DFT results

With r2SCAN, we obtain for YFeB4 (Pbam) a bulk elastic modulus of 195 GPa.